Calculated properties

F-terminated Si(100)-(2×1), one F per dimer atom, etch step Cl(g) → Cl (on the site's own Si), with the surface's Si-Si parted (the first reaction of Cl• near the Si-Si dimer bond of (*Si)2(*SiF)SiF), 1.18 nm^2 surface supercell by r2SCAN+rVV10 (remark: the path was followed in a higher electronic state) => bond length of the newly formed Si–Cl bond in the product state 2.07 Å